Calculated properties

missing O atom near the interface of amorphous Al$_2$O$_3$ with amorphous InGaZnO$_4$, site with 1 Ga, 2 In and 1 Zn neighbors in amorphous InGaZnO$_4$, 2.5 Å away from interface 2 | TASK (remark: one site in one model; a metastable level in HSE06; the glass itself may hold the carrier; a nearby site is lower; a lower state of another sort isn't counted; not converged with the cell's size; the same calculation in HSE06 missed its lab check) | trap energy E$_T$ − E$_V$ for the +1/0 transition, with respect to the a-InGaZnO$_4$ valence band 0.82 eV
V_O+2Cl near the interface of a-SiO$_2$ on a-InGaZnO$_4$ (model 2), 1.2 Å into the a-InGaZnO$_4$ from interface 1 | TASK (remark: one site in one model; a metastable level in HSE06; includes a wider rearrangement of the stack; the same calculation in HSE06 missed its lab check) | trap energy E$_T$ − E$_V$ for the +2/+1 transition, with respect to the a-InGaZnO$_4$ valence band 1.11 eV